Simulation summary

| Formula | Symmetry | Case | Theory | Remark | Conduction band minimum below the vacuum level [eV] |
|---|---|---|---|---|---|
| K4PtNiH4 | P4/mmm | (110) surface, 5.7 Å film | HSEsol | - | 1.5 |
| CuBaP | P6_3/mmc | (11-20) facet, 6.3 Å film | PW91 | - | 2.5 |
| As4SeS5 | - | nanosheet | DFT (PBEsol) | - | 3.8 |
| epsilon-GaTe | P-6m2 | sheet, 2 layers | PBE+D3(BJ) | doubtful | 3.9 |